When LaP2Ru2 [I4/mmm, #139] is calculated with r2SCAN meta-GGA, the density of states within about 0.2 eV of the Fermi level is 0.497 states/eV per atom. When Pb2Pd(101) [I4/mcm, #140] (thickness t = 8.9 Å) is calculated with GGA-PBEsol, the density of states within about 0.2 eV of the Fermi level is 0.556 states/eV per atom. When a 2D slab of CdPtSb3 [I4mm, #107] (layer number N = 1) is calculated with GGA-PBE, the density of states within about 0.2 eV of the Fermi level is 0.469 states/eV per atom. When Ge4MoV(010) [P21/m, #11] (thickness t = 3.4 Å) is calculated with GGA-PBE, the density of states within about 0.2 eV of the Fermi level is 1.261 states/eV per atom. When AuCuSn2(10-10) [P-3m1, #164] (thickness t = 14.7 Å) is calculated with GGA-PBEsol (remark: doubtful), the density of states within about 0.2 eV of the Fermi level is 0.390 states/eV per atom. When NiSbZn(110) [F-43m, #216] (thickness t = 6.2 Å) is calculated with GGA-PBE (remark: doubtful), the density of states within about 0.2 eV of the Fermi level is 0.695 states/eV per atom. We ran GGA-PBEsol on Ge3PbSi2(010) [Imm2, #44] (thickness t = 6.1 Å) and found that its density of states within about 0.2 eV of the Fermi level is 0.265 states/eV per atom. When Nb2Ta3 [C2/m, #12] is calculated with r2SCAN+rVV10, the density of states within about 0.2 eV of the Fermi level is 1.236 states/eV per atom. We ran DFT-LDA on BFe(001) [Cmcm, #63] (thickness t = 4.4 Å) and found that its density of states within about 0.2 eV of the Fermi level is 0.881 states/eV per atom, its spin polarisation near the Fermi level is -52.90 % and its largest spin moment on one atom is 1.526 μB. When Al2Co(001) [I4/mmm, #139] (thickness t = 8.3 Å) is calculated with GGA-PBE, the density of states within about 0.2 eV of the Fermi level is 1.094 states/eV per atom. We ran WC on AgAl(10-10) [P-3m1, #164] (thickness t = 7.7 Å) (remark: doubtful) and found that its density of states within about 0.2 eV of the Fermi level is 0.308 states/eV per atom. We ran GGA-PBEsol on the (101) surface of SrNi2Ge2 [I4/mmm] (11.5 Å film) and found that its density of states within about 0.2 eV of the Fermi level is 0.668 states/eV per atom. We ran GGA-PBEsol on AgCuTi4 [P4/mmm, #123] and found that its density of states within about 0.2 eV of the Fermi level is 0.632 states/eV per atom. We ran GGA-PBE on C2MoTa [P-6m2, #187] and found that its density of states within about 0.2 eV of the Fermi level is 0.511 states/eV per atom and its mean Fermi velocity is 3.625 10⁵ m/s. We ran GGA-PBEsol on BeMnV(010) [Ama2, #40] (thickness t = 7.7 Å) (remark: doubtful) and found that its density of states within about 0.2 eV of the Fermi level is 0.929 states/eV per atom. When Fe2MnNi3 [P2/m, #10] is calculated with WC, the density of states within about 0.2 eV of the Fermi level is 1.015 states/eV per atom, the spin polarisation near the Fermi level is 24.74 % and the largest spin moment on one atom is 2.437 μB. We ran GGA-PBEsol on PdSi2Ti(010) [Pmc21, #26] (thickness t = 9.5 Å) and found that its density of states within about 0.2 eV of the Fermi level is 0.560 states/eV per atom. We ran r2SCAN meta-GGA on Si2CGe [P-4m2] and found that its density of states within about 0.2 eV of the Fermi level is 0.061 states/eV per atom. We ran GGA-PBE on CuLiPb [P63/mmc, #194] and found that its density of states within about 0.2 eV of the Fermi level is 0.279 states/eV per atom. When a (111) film of Ni (about 14 Å thick, with Ru for the outermost Ni) is calculated with GGA-PBEsol, the density of states within about 0.2 eV of the Fermi level is 1.522 states/eV per atom, the spin polarisation near the Fermi level is -36.35 % and the largest spin moment on one atom is 0.608 μB. We ran r2SCAN meta-GGA on the (101) surface of Ta2Co [I4/mcm] (5.8 Å film) and found that its density of states within about 0.2 eV of the Fermi level is 1.209 states/eV per atom. We ran WC on rhombohedral Bi (remark: doubtful) and found that its density of states within about 0.2 eV of the Fermi level is 0.049 states/eV per atom. When Ti2Co3Al3 [R3m] is calculated with r2SCAN meta-GGA, the density of states within about 0.2 eV of the Fermi level is 0.854 states/eV per atom, the spin polarisation near the Fermi level is -42.29 % and the largest spin moment on one atom is 2.148 μB. We ran PBE+D3(BJ) on a 2D slab of Se8SnTi3 [P-3m1, #164] (layer number N = 1) (remark: doubtful) and found that its density of states within about 0.2 eV of the Fermi level is 0.221 states/eV per atom.